DFT results

[HSE06] C16H14MnN3O4 (P-1, triclinic): theoretical smallest direct gap = 3.39 eV, theoretical band gap with SOC = 3.39 eV
[HSE06] tetragonal BaTiO3 (P4mm, tetragonal): theoretical smallest direct gap = 3.77 eV, theoretical band gap with SOC = 3.31 eV; vs measured: smallest direct gap 3.05 eV (tetragonal, single crystal, 298 K, from k^2 extrapolation, optical absorption edge), band gap 3.2 eV (tetragonal, approximate)
[HSE06] C28H24Co2N6O12 (P-1): theoretical smallest direct gap = 3.67 eV
[HSE06] Rb3K2TlCl6 (C2/m, monoclinic): theoretical smallest direct gap = 5.20 eV, theoretical band gap with SOC = 4.90 eV, theoretical min. direct gap (incl. SOC) = 4.92 eV
[GW (G₀W₀@r2SCAN)] spinel MgFe2O4: theoretical smallest direct gap = 2.59 eV, theoretical band gap with SOC = 2.59 eV, QP weight at the VBM = 0.66, quasi-particle pole strength at the conduction band bottom = 0.66
[HSE06] Cr2UTcO8 (Cmmm, orthorhombic): theoretical smallest direct gap = 1.55 eV
[HSE06] Rb2NiVS4 (Fddd): theoretical smallest direct gap = 2.05 eV
[r2SCAN+rVV10] S2O6I2F2 (P212121): theoretical smallest direct gap = 2.36 eV, theoretical band gap with SOC = 2.18 eV
[r2SCAN] Lu2Ge2O7 (P-1): theoretical smallest direct gap = 4.26 eV
[HSE06] Ca4LaO(BO3)3 (Cm, monoclinic): theoretical smallest direct gap = 6.06 eV, theoretical band gap with SOC = 6.06 eV
[HSE06] PbHf(AsO4)2 (C2/m, monoclinic): theoretical smallest direct gap = 5.53 eV, theoretical band gap with SOC = 5.04 eV, theoretical min. direct gap (incl. SOC) = 5.05 eV
[r2SCAN+rVV10] NaTl2InBr4 (P2/m): theoretical smallest direct gap = 1.60 eV, theoretical band gap with SOC = 1.40 eV
[r2SCAN+rVV10] K2Mg2SbAs (P4mm, tetragonal): theoretical smallest direct gap = 1.63 eV, theoretical band gap with SOC = 1.45 eV
[HSE06] Cu2CdGeTe3Se (Cm): theoretical smallest direct gap = 0.71 eV, theoretical band gap with SOC = 0.50 eV, theoretical min. direct gap (incl. SOC) = 0.55 eV
[HSE06] BaSnO2 (P21/c, monoclinic): theoretical smallest direct gap = 2.22 eV, theoretical band gap with SOC = 2.21 eV, theoretical min. direct gap (incl. SOC) = 2.21 eV
[r2SCAN+rVV10] Sr2Ca2Sb2S (I4/mmm, tetragonal): theoretical smallest direct gap = 1.43 eV, theoretical band gap with SOC = 1.01 eV
[HSE06] Ba3TaAs3O (Pnma, orthorhombic): theoretical smallest direct gap = 1.68 eV, theoretical band gap with SOC = 1.61 eV, theoretical min. direct gap (incl. SOC) = 1.65 eV
[GW (G₀W₀@HSE06)] AgHg2GaTe4 (I-42m, tetragonal): theoretical smallest direct gap = 0.76 eV, QP weight at the VBM = 0.75, quasi-particle pole strength at the conduction band bottom = 0.77
[r2SCAN+U] Mn3Cr2Sn(PO4)6 (P1, triclinic): theoretical smallest direct gap = 0.37 eV, theoretical band gap with SOC = 0.28 eV
[HSE06] Ca3Cr2Ti3O12 (Ia-3d): theoretical smallest direct gap = 4.52 eV
[HSE06] Rb2Li2CeTe4 (C2/m): theoretical smallest direct gap = 1.52 eV, theoretical band gap with SOC = 1.04 eV, theoretical min. direct gap (incl. SOC) = 1.30 eV
[HSE06] ScAlO3 (R-3, rhombohedral): theoretical smallest direct gap = 6.47 eV, theoretical band gap with SOC = 6.37 eV
[HSE06] Ag3HS2 (R-3m, rhombohedral): theoretical smallest direct gap = 2.66 eV, theoretical band gap with SOC = 2.50 eV
[r2SCAN+U] Ra2ScPuO6 (Fm-3m): theoretical smallest direct gap = 1.86 eV, theoretical band gap with SOC = 1.89 eV